Calculated properties

compound & symmetry & functional & result \\
\hline
Rb2LiGaCl6 & P-3m1 & r2SCAN+rVV10 & electron mass (in the ab plane) 0.58 m_e; electron mass (along c) 2.4 m_e \\
monoclinic LaPb2NaBr8 & #10 & r2SCAN+rVV10 & electron mass (along b) 1.2 m_e; electron mass (at 3° from c) 3.4 m_e; electron mass (at 3° from the normal to the bc plane) 12 m_e \\
monoclinic Ca4O9P2 & #4 & DFT-r2SCAN & electron mass (along b) 0.55 m_e; electron mass (along a) 0.57 m_e; electron mass (along c) 0.60 m_e \\
monoclinic C10H6O2S2 & #14 & r2SCAN+rVV10 & electron mass (along [101]) 1.8 m_e; electron mass (at 22° from a) 11 m_e; electron mass (along b) 16 m_e \\